When MoTiS (No. 129) is calculated with r²SCAN+D4, the hyperbolic bandwidth is 0.15 eV, the CIE 1976 a,b chroma is 2, the L* is 76, the redness (a*) is -2, the CIE b* is 1 and the minimum ħω_p over polarizations is 1.31 eV.